CaNbO2N [Pmc21] | G0W0 with spin-orbit coupling | calculated band gap: 2.97 eV; vs expt.: CaNbO2N (Pnma): optical gap = 1.9 eV (powder, diffuse reflectance onset)